Computed values

L12 Au₃Cu, substitutional Co impurity at the Au site, on 1 of 24 sublattice sites / PET-OMat-S (machine-learned potential) / substitution energy E_sub: 0.85 eV
monoclinic Ti₂IrGe₂ (C2/m, no. 12), substitutional Sb impurity at the Ge site (4-fold site), on 1 of 12 sublattice sites / r²SCAN+D3(BJ)-ATM / substitution energy E_sub: 1.14 eV
orthorhombic MgCd₄Zn₂Te₇ (Imm2, no. 44), substitutional Hg impurity at the Zn site (site 1 of 2), on 1 of 4 sublattice sites / LDA (remark: doubtful: it includes the strain energy of another functional's geometry) / substitution energy E_sub: 0.49 eV
chalcopyrite CuAlTe₂, substitutional Na impurity at the Al site, on 1 of 8 sublattice sites / PET-OMat-S (machine-learned potential) / substitution energy E_sub: 0.57 eV
tetragonal BeAg₂GeSe₄ (I4̄, no. 82), substitutional Bi impurity at the Se site, on 1 of 16 sublattice sites / PET-OMat-S (machine-learned potential) / substitution energy E_sub: 1.86 eV
monoclinic Nb₂TiC₃ (C2/m, no. 12), substitutional O impurity at the C site (site 1 of 2), on 1 of 18 sublattice sites / HSE06 / substitution energy E_sub: -3.16 eV
Zr2PdAu3 (P4mm), Ni substituting for Pd, 1 in 4 / r²SCAN+rVV10 / substitution energy E_sub: 0.92 eV
Mg2YPd3 (P4/mmm), La substituting for Y, 1 in 4 / HSE06 / substitution energy E_sub: 0.64 eV